Within r2SCAN+rVV10, a Pca2_1 HfO₂(001) ferroelectric capacitor with Co-terminated CoSi₂(001) electrodes under short-circuit boundary conditions (8 cation planes thick, fluorite-type CoSi2 strained to fit the film, abrupt single-domain model, polarization counted from cubic fluorite, polarized from bottom to top, with one O moved from the film's outermost layer into the electrode at the bottom interface, one per 52 Å², neutral cell) (remark: not checked against measurements; the electrode is strained by up to 5.6%) is found to have a relaxed O–Co nearest-neighbor distance of the moved O of 1.82 angstrom.